Simulation summary

r2SCAN+rVV10 and r2SCAN gives Sc$_{2}$CdSe$_{4}$ in Fd$\bar{3}$m an electron Frohlich coupling of 0.676, an electron polaron binding of 22 meV, an electron polaron mass of 0.26 m_e, a hole Frohlich coupling of 1.14, a hole polaron binding of 37 meV and a hole polaron mass of 0.92 m_e.
r²SCAN predicts that SrZnOSe in Cmc21 has an electron Frohlich coupling of 1.18, an electron polaron binding of 44 meV, an electron polaron mass of 0.30 m_e, a hole Frohlich coupling of 2.03, a hole polaron binding of 76 meV and a hole polaron mass of 0.95 m_e.
r²SCAN predicts that GaTb$_{3}$O$_{6}$ in Cmc2$_{1}$ has an electron Frohlich coupling of 1.79, an electron polaron binding of 120 meV, an electron polaron mass of 0.64 m_e, a hole Frohlich coupling of 4.53, a hole polaron binding of 317 meV and a mean longitudinal polar phonon of 66 meV.
r²SCAN gives MoSr$_{2}$O$_{5}$ in C2/m an electron Frohlich coupling of 9.87, a hole Frohlich coupling of 9.40 and a mean longitudinal polar phonon of 37 meV.